Simulation summary

Q: What does PBEsol (partly with r²SCAN force constants) + T-matrix and Boltzmann transport give for a substitutional Co impurity at the C site in 4H-silicon carbide (4H phase, k site of the C sublattice, net charge -1, off-center relaxation of Co to a vacancy–interstitial-type geometry, N_def = 1 x 10^20 cm^-3, no phonon scattering by free electrons or holes) (remark: the same calculation in r2SCAN missed its lab check on dopants that give free carriers; from a small supercell, whose images affect the defect strongly)?
A: The mean phonon-defect scattering rate from the mass change alone (2 THz) is 0.26 ns⁻¹, the mean phonon-defect scattering rate from the mass change alone (3 THz) is 1.6 ns⁻¹, the mean phonon-defect scattering rate from the mass change alone (4 THz) is 7.0 ns⁻¹, the mean phonon-defect scattering rate from the mass change alone (6 THz) is 100 ns⁻¹, the mean phonon-defect scattering rate from the mass change alone (8 THz) is 93 ns⁻¹ and the mean phonon-defect scattering rate from the mass change alone (12 THz) is 50 ns⁻¹.